a-InGaZnO$_{4}$ at a low density of 5.53 g/cm³, Ga atom (neighbours O at 1.88, 1.90, 1.93 and 1.99 Å; H at 1.67 Å; nearest metal Zn at 2.93 Å; 1.67 Å from the defect) at interstitial H (charge -1; as H on metal; nearest metals Ga at 1.7 Å, Ga at 2.0 Å, Zn at 2.9 Å, Ga at 2.9 Å and Ga at 3.4 Å) | r²SCAN (remark: such values missed their lab check; a learned potential made the glass; usually not the lowest form at this charge; includes a lasting rearrangement of the glass; the sign means little, as η is near 1) | ⁷¹Ga QCC (C_Q): 12.6 MHz | asymmetry η$_{Q}$ of the quadrupole coupling tensor: 0.90